First-principles data

With r²SCAN-L, we obtain for Hf2TaWSi2 in P-4m2 (remark: doubtful: the cell and its end members may not have kept one structure) an excess enthalpy over a mechanical mixture of P4/nmm HfTaSi and P4/nmm HfWSi of -30.53 meV atom⁻¹.
Calculations on Hf4TaW3Si4 in I-42m with PBEsol (remark: doubtful: the cell and its end members may not have kept one structure) yield an excess enthalpy over a mechanical mixture of P4/nmm HfTaSi and P4/nmm HfWSi of -14.95 meV atom⁻¹.